GGA-PBEsol predicts that CoNi2Ru (I4/mmm) has a density of states within about 0.4 eV of the Fermi level of 1.669 states/eV per atom, a shear modulus (Hill average) of 131.6 GPa, a Young's modulus (Hill average) of 340.4 GPa, a highest zone-centre vibration of the computed cell of 279.2 cm⁻¹, a Poisson's ratio (Hill average) of 0.293 and a longitudinal speed of sound in a polycrystal of 6.560 km/s.

r2SCAN meta-GGA predicts that LaW2Ge2C (P4/mmm) has a density of states within about 0.4 eV of the Fermi level of 0.411 states/eV per atom and a highest zone-centre vibration of the computed cell of 724.9 cm⁻¹.

GGA-PBEsol predicts that Hf2NbRh6Zn3 (Immm) has a density of states within about 0.4 eV of the Fermi level of 0.453 states/eV per atom.

HSEsol gives Ba2CoGe (Cm) a density of states within about 0.4 eV of the Fermi level of 0.416 states/eV per atom and a spin polarisation near the Fermi level of 6.62 %.

optB86b-vdW predicts that CaAu3Al2 (P6/mmm) (remark: doubtful) has a density of states within about 0.4 eV of the Fermi level of 0.414 states/eV per atom.

GGA-PBEsol gives Lu6CoO12 (R-3) a density of states within about 0.4 eV of the Fermi level of 0.581 states/eV per atom, a spin polarisation near the Fermi level of -43.41 %, a shear modulus (Hill average) of 65.68 GPa, a Young's modulus (Hill average) of 174.3 GPa, an elastic constant C11 of 260.5 GPa and an elastic constant C12 of 146.9 GPa.

GGA-PBEsol gives Sr2PdPtAg2Ge4 (C222) a density of states within about 0.4 eV of the Fermi level of 0.455 states/eV per atom, a shear modulus (Hill average) of 32.40 GPa, a Young's modulus (Hill average) of 86.16 GPa, a highest zone-centre vibration of the computed cell of 209.9 cm⁻¹, an energy of mixing from SrPdAgGe2 and SrPtAgGe2 in the I-4m2 structure of -1.557 meV/atom and a Poisson's ratio (Hill average) of 0.330.

HSE06 hybrid DFT predicts that TaTi2N3 (P63mc) (on the lattice of TaW2N3) has a density of states within about 0.4 eV of the Fermi level of 0.265 states/eV per atom, a spin polarisation near the Fermi level of -19.66 % and a largest spin moment on one atom of 0.350 μB.

GGA-PBEsol gives TiIr (Cmmm) a density of states within about 0.4 eV of the Fermi level of 0.768 states/eV per atom, a shear modulus (Hill average) of 81.71 GPa, a Young's modulus (Hill average) of 220.7 GPa, a Drude plasma energy (mean over directions) of 4.669 eV, a resistivity times mean free path, ρλ (mean over directions) of 9.755 10⁻¹⁶ Ω m² and a Poisson's ratio (Hill average) of 0.351.

r²SCAN+rVV10 predicts that Hf3MoSSe5Te2 (Pm) has a density of states within about 0.4 eV of the Fermi level of 0.394 states/eV per atom and an energy of mixing from Mo4SSe5Te2 and Hf4SSe5Te2 in the Pm structure of 34.99 meV/atom.

r²SCAN-L gives Nb3In (P4/mmm) a density of states within about 0.4 eV of the Fermi level of 0.675 states/eV per atom.

GGA-PBEsol gives Ce4Mn4SiGe3 (I4mm) a density of states within about 0.4 eV of the Fermi level of 2.066 states/eV per atom, a shear modulus (Hill average) of 20.47 GPa, a Young's modulus (Hill average) of 57.19 GPa, a highest zone-centre vibration of the computed cell of 357.2 cm⁻¹, an energy of mixing from CeMnSi and CeMnGe in the P4/nmm structure of 0.867 meV/atom and a Poisson's ratio (Hill average) of 0.397.

HSE06 hybrid DFT predicts that Cu3SeS (R3) has a density of states within about 0.4 eV of the Fermi level of 0.559 states/eV per atom, a highest zone-centre vibration of the computed cell of 254.3 cm⁻¹ and an energy of mixing from Cu3S2 and Cu3Se2 in the R32 structure of 5.934 meV/atom.

HSE06 hybrid DFT gives PdCd (Pmma) a density of states within about 0.4 eV of the Fermi level of 0.259 states/eV per atom.

rVV10 gives Zr3SnSe8 (R-3m) a density of states within about 0.4 eV of the Fermi level of 0.282 states/eV per atom, a shear modulus (Hill average) of 11.84 GPa, a Young's modulus (Hill average) of 31.75 GPa, an elastic constant C11 of 83.01 GPa, an elastic constant C12 of 26.45 GPa and an elastic constant C13 of 17.33 GPa.

MS2 gives LaPdIn2 (Fm-3m) a density of states within about 0.4 eV of the Fermi level of 0.485 states/eV per atom.